First-principles data

formula, case, functional, remark, result
reaction RuCp2* → Ru(Cp)* + (Cp)* on Ru(0001) precovered with 1.3 (Cp) per nm², cell cross-section 1.59 nm^2, harmonic transition-state theory on RPBE//rev-vdW-DF2, "DFT didn't follow the whole path; may be too fast, as any rise to the separated fragments isn't counted", "log10 of the reaction probability per collision from the gas (300 °C, if the layer doesn't block it) -24.5"
MoF₆* → MoF₅* + F* on Mo(110) precovered with 10.7 NH/nm², cell cross-section 1.12 nm^2, harmonic transition-state theory on RPBE//rev-vdW-DF2, "any barrier to entering the layer is left out; DFT didn't follow the whole path; may be too fast, as any rise to the separated fragments isn't counted", "log10 of the reaction probability per collision from the gas (300 °C, if the layer doesn't block it) -6.9"
the reaction RhCl(PF3)2* → RhCl(PF3)* + PF3* on Rh(111) precovered with 10.2 Si per nm², 1.57 nm² cell, harmonic transition-state theory on optB88-vdW//rev-vdW-DF2, "the same calculation in rev-vdW-DF2 missed its lab check on clean surfaces' barriers; the surface itself rearranges; only an estimate, as no saddle converged; may be too fast, as any rise to the separated fragments isn't counted", log10 of the reaction probability per collision from the gas (300 °C) 0.0